wurtzite AlN (P63mc), interstitial H next to interstitial H, charge -1, spin 1/2, about C3v symmetry, nucleus: N with 4 Al at 1.84 to 1.92 Å, 2.14 Å from the atom with the most spin, mean of 3 alike; HSE06 (remark: this charge is never the stable one); nitrogen-14 hyperfine interaction tensor eigenvalue closest to zero: 14.7 MHz; ¹⁴N A-tensor eigenvalue of intermediate magnitude: 14.7 MHz; ¹⁴N HFC tensor principal value of greatest magnitude: 28.7 MHz; part of the ¹⁴N hyperfine constant a_iso due to core-electron spin polarization: -4.30 MHz